DFT results

Q: What does optPBE-vdW give for the (010) surface of Al2O3 in C2/c (11.5 Å film)?
A: The EA is 3.7 eV.
Experimentally, Al2O3 (amorphous) has an electron affinity of 3 eV.

Task: estimate the HISS result for CoSrNa2O4 (100) in I-4, tetragonal (14.2 Å thick film).
Answer: EA 4.1 eV

Task: estimate the rev-vdW-DF2 result for a sheet of tetragonal SnO (1L).
Answer: EA 2.6 eV
In the lab, SnO (P4/nmm) shows an electron affinity of 3.8 eV (printed film about 4 nm thick, UPS).

Task: estimate the BEEF-vdW result for the (11-20) surface of BaRhBiO6 in P312 (10.8 Å film).
Answer: EA 6.2 eV

Task: estimate the LDA result for the (010) surface of Mg2CdZnO4 in Cm (8.3 Å film).
Answer: EA 4.1 eV

Q: What does HISS give for In2Ag2GeO6 (010) in C2/m, monoclinic (9.5 Å thick film)?
A: The EA is 3.2 eV.

Task: estimate the r²SCAN result for the (100) surface of SrCuNiF6 in C2 (8.1 Å film).
Answer: EA 5.6 eV

Q: What does LDA give for a sheet of NbS2H in R3m (4 layers) (remark: doubtful)?
A: The EA is 4.6 eV.

Task: estimate the HSE06 result for ordered GaAs0.5Sb0.5 (100) in Pmn21, orthorhombic (8.3 Å thick film).
Answer: EA 3.7 eV

Task: estimate the HSE06+D3(BJ) result for a sheet of rhombohedral As (2-layer-thick film).
Answer: EA 3.9 eV

Task: estimate the HSE06 result for the (010) surface of BeZnSe2 in Pmc21 (6.6 Å film).
Answer: EA 2.8 eV

Task: estimate the PBEsol result for IrSbS (100) in Pca21, orthorhombic (6.0 Å thick film).
Answer: EA 4.5 eV

Q: What does rVV10 give for a sheet of Na2PdCl6 in R-3 (2 layers)?
A: The EA is 6.3 eV.

Q: What does PBEsol give for MgBaF4 (010) in Cmcm, orthorhombic (7.2 Å thick film)?
A: The EA is 1.6 eV.

Q: What does TPSS give for a sheet of CrI3?
A: The EA is 4.5 eV.

Q: What does r2SCAN+D4 give for the (010) surface of Rb2CdZn2S4 in C2/m (7.7 Å film)?
A: The EA is 2.9 eV.

Task: estimate the r2SCAN+rVV10 result for CsHO (100) in Pnma, orthorhombic (11.0 Å thick film).
Answer: EA 0.5 eV

Q: What does r²SCAN give for Ba5P4 (001) in Cmce, orthorhombic (8.3 Å thick film)?
A: The EA is 1.1 eV.

Q: What does r²SCAN give for Co2Se3 (0001) in R-3c, rhombohedral (10.3 Å thick film)?
A: The EA is 4.8 eV.

Q: What does HISS give for SnCaTeO6 (11-20) in P312, trigonal (10.6 Å thick film)?
A: The EA is 4.6 eV.

Task: estimate the r²SCAN result for the (110) surface of InAl2As3 in Cmc21 (12.3 Å film).
Answer: EA 3.7 eV

Q: What does SG4 give for Ga5NPAs3 (010) in Cm, monoclinic (5.7 Å thick film)?
A: The EA is 4.5 eV.

Task: estimate the HSE06 result for Sc2Te3 (010) in P21/m, monoclinic (6.1 Å thick film).
Answer: EA 4.1 eV

Q: What does TASK give for a sheet of NbTeSeI2 in C2/m, monoclinic (2-layer-thick film)?
A: The EA is 3.5 eV.

Task: estimate the AM05 result for the (11-20) surface of ScInS2 in P63/mmc (3.7 Å film).
Answer: EA 3.3 eV

Q: What does r2SCAN+rVV10 give for a neutral Pb vacancy in a sheet of CaPb2Br6 (27-atom cell)?
A: The EA is 6.5 eV.

Q: What does LDA give for Zn2AgBO4 (100) in I-42m, tetragonal (9.5 Å thick film)?
A: The EA is 6.0 eV.

Task: estimate the LDA result for the (100) surface of beta-PbO2 in P42/mnm (12.5 Å film).
Answer: EA 7.8 eV

Q: What does HSE06 give for the (010) surface of LaY3S6 in P21/m (6.0 Å film)?
A: The EA is 3.4 eV.

Q: What does HLE17 give for Hg3SSe2 (100) in Cmc21, orthorhombic (12.8 Å thick film)?
A: The EA is 5.9 eV.

Q: What does r2SCAN+D3(BJ) give for the (100) surface of Hg4ZnSe2Te3 in Imm2 (8.9 Å film)?
A: The EA is 4.4 eV.

Task: estimate the LDA result for a sheet of PdGeSe4.
Answer: EA 5.4 eV